First-principles data

[DFT-r2SCAN] Ba3AgCdS3F3 (Pmm2, no. 25), (010) slab: surface formation energy = 0.79 J/m²
[DFT-r2SCAN] CdBe3Te4 (P-43m, no. 215), (110) slab: surface formation energy = 0.32 J/m²
[DFT-r2SCAN] BaMgH3Cl (Pnma, no. 62), (210) slab: surface formation energy = 0.35 J/m²
[DFT-r2SCAN] LiTi4Ta14Re16Bi4 (P4/mmm, no. 123), (001) slab: surface formation energy = 0.21 J/m²
[DFT-r2SCAN] SrBeF4 (I41/a), (103) surface: surface formation energy = 0.66 J/m²
[DFT-r2SCAN] YThCu6Be4 (P6/mmm), (11-23) surface: surface formation energy = 1.72 J/m²
[r2SCAN+rVV10] CsIr2P2 (I4/mmm), (001) surface, another cut: surface formation energy = 0.76 J/m²
[r2SCAN+rVV10] Li2Rh3Sn (P-3m1, no. 164), (11-21) slab: surface formation energy = 1.77 J/m²
[DFT-r2SCAN] Zn2AlPN4 (I-4, no. 82), (213) slab (remark: may be polar): surface formation energy = 2.72 J/m²
[r2SCAN+rVV10] K2Au (P63/mmc, no. 194), (11-28) slab: surface formation energy = 0.13 J/m²
[DFT-r2SCAN] Ti2GeSi3 (C2, no. 5), (130) slab: surface formation energy = 1.70 J/m²
[r2SCAN+rVV10] CaY3MgInSe8 (Pmn21, no. 31), (021) slab: surface formation energy = 0.68 J/m²
[DFT-r2SCAN] Cu4Mg4NiO9 (Cm, no. 8), (401) slab (remark: may be polar): surface formation energy = 0.97 J/m²
[DFT-r2SCAN] rhombohedral praseodymium aluminate, (12-32) slab: surface formation energy = 1.67 J/m²
[DFT-r2SCAN] Sr2MgPt2 (Immm), (011) surface: surface formation energy = 0.77 J/m²
[DFT-r2SCAN] BiCu16Hg8Si7Te31I (Cm, no. 8), (111) slab: surface formation energy = 0.30 J/m²
[r2SCAN+U+rVV10] CuSeO4 (P-1), (001) surface: surface formation energy = 0.29 J/m²
[r2SCAN+rVV10] Nb2Se9 (P-1, no. 2), (1-10) slab: surface formation energy = 0.17 J/m²
[DFT-r2SCAN] Ir8ZnGa5As (P4mm, no. 99), (001) slab: surface formation energy = 1.56 J/m²
[DFT-r2SCAN] KNaAg2Zn2Si2O8 (P1), (010) surface: surface formation energy = 0.70 J/m²
[DFT-r2SCAN] TaNiPd (P4/nmm), (110) surface, no spin: surface formation energy = 2.09 J/m²
[r2SCAN+rVV10] Cs2Cd3Te4 (Ibam, no. 72), (001) slab: surface formation energy = 0.29 J/m²
[DFT-r2SCAN] Ga3BO6 (Pnma, no. 62), (121) slab: surface formation energy = 1.33 J/m²
[DFT-r2SCAN] Na2S·5H2O (Cmcm, no. 63), (112) slab: surface formation energy = 0.33 J/m²